Calculated properties

1. orthorhombic cobaltous sulfate (Cmcm): r²SCAN+U elastic constant (C44) 49.9 GPa, elastic constant (C55) 39.2 GPa, elastic constant (C66) 37.2 GPa
2. monoclinic Mg5ZnO6 (C2/m): r²SCAN elastic constant (C11) 347 GPa, elastic constant (C12) 90.7 GPa, elastic constant (C13) 74.0 GPa, elastic constant (C22) 349 GPa, elastic constant (C23) 73.8 GPa, elastic constant (C33) 364 GPa